Simulation summary

[rev-vdW-DF2//r²SCAN+rVV10] ZnEt2 adsorbed on 4H-SiC(0001), with one OH on each top Si atom, coverage 0.56 per nm², intact (remark: not checked against measurements; an idealized termination): electronic adsorption energy ΔE_ads, exothermic negative = -0.41 eV
[ωB97M-V//r²SCAN+rVV10] MgCp2 adsorbed on Si(111), with one H on each top Si atom, intact molecule, surface coverage 0.87 nm^-2 (remark: not checked against measurements): electronic adsorption energy ΔE_ads, exothermic negative = -0.45 eV